Calculations on Lu2InSe [R-3m] with PBEsol yield a volume of 23.8 Å³ per atom.